crystal  symmetry  case  functional  remark  result
Ga5Ag5Te6S4  P2  -  r2SCAN+rVV10  -  volume per atom 26.2 A^3/atom
Sc16Sn4O19F18  P1  -  HSE06+D3  -  formation energy -3.61 eV/atom
Au2Tc3Hf4Na  P4/mmm  -  r2SCAN meta-GGA  -  density 12.74 g cm⁻³; decomposition energy (negative if stable) 19 meV per atom; cohesive energy Ec 5.73 eV/atom; N(EF) 0.60 per eV per atom
Sn4IrLi  I4/mcm  -  DFT (PBE)  -  density 8.70 g cm⁻³; decomposition energy (negative if stable) -41 meV per atom; cohesive energy Ec 3.90 eV/atom; N(EF) 0.24 per eV per atom
CaBaSbH  P4/nmm  -  r2SCAN+rVV10  -  volume per atom 27.2 A^3/atom
antifluorite Li2O  -  -  r2SCAN, with faces that a learned potential relaxed and DFT didn't  -  E_f (5 nm NP, from slabs relaxed by MLIP, not DFT) -1.934 eV/atom
1T-TaSe2  P-3m1  -  r2SCAN+rVV10  -  interlayer sliding barrier 2.40 meV/Å²
Pt2NiB2(10-14) slab  R-3m  no spin  DFT (PBE)  perhaps lowered by a distortion  surface energy per unit area 1.09 J/m2